r2SCAN predicts that BaRuO4 [P21/c] has a magnetic moment of 0.00 μB/atom. r2SCAN+U gives Ta10MnCu8F60 [P-1] (remark: the magnetic order is undecided) a magnetic moment of 0.06 μB/atom. r2SCAN predicts that VMgCuCaSe4 [P-1] (remark: the magnetic order is undecided) has a largest atomic moment of 2.07 μB, a magnetisation of 0.05 T, a size of the spin polarisation at Fermi level of 20 % and a lead of parallel spins over the best other order of -15 meV per magnetic atom. r2SCAN+rVV10 gives Ni2SiTe4 [Pm] a formation energy of -0.21 eV/atom. r2SCAN+rVV10 predicts that Ir2Ni2S5 [I-4] has a formation energy of -0.51 eV/atom. r2SCAN+rVV10 gives ZnGaSnSb3 [I-4] a magnetic moment of 0.00 μB/atom. r2SCAN predicts that Be3ZnP2N6 [P1] has a density of 3.91 g/cm³, an energy above competing phases of 29 meV/atom and a cohesive energy of 5.02 eV/atom. r2SCAN+rVV10 predicts that BaCl2 [P42/mnm] has a density of 2.95 g/cm³, an energy above competing phases of 157 meV/atom and a cohesive energy of 4.49 eV/atom. When BaCl2 (Pnma) is measured, the density is 3.9 g/cm³ (given as relative density) and the cohesive energy is 305.5 kcal/mol. r2SCAN+U gives NiMgO2 [R-3m] a formation energy of -2.14 eV/atom. r2SCAN+rVV10 gives GaGeCO6 [P-1] (remark: the magnetic order is undecided) a largest atomic moment of 0.57 μB, a magnetisation of 0.05 T and a lead of parallel spins over the best other order of 0.0 meV per magnetic atom. r2SCAN gives Mn8Ti5 [Cm] a density of 5.97 g/cm³, an energy above competing phases of 30 meV/atom, a cohesive energy of 3.87 eV/atom and a states at Fermi level of 0.63 per eV per atom. r2SCAN+rVV10 predicts that Bi2Ir3Ta3 [Amm2] has a formation energy of -0.29 eV/atom. r2SCAN gives a (101) slab of AlFe4GeO8 [P21] a surface energy of 1.42 J/m2. r2SCAN gives Pd19Ni2Sr9 [R-3m] (remark: the magnetic order is undecided) a magnetic moment of 0.07 μB/atom. PBEsol gives Al2NiTc2Cr4B6 [Cmmm] a density of 6.83 g/cm³, an energy above competing phases of 14 meV/atom and a states at Fermi level of 0.62 per eV per atom. r2SCAN predicts that MnTi6Ge [C2/m] has a volume of 15.9 Å³/atom.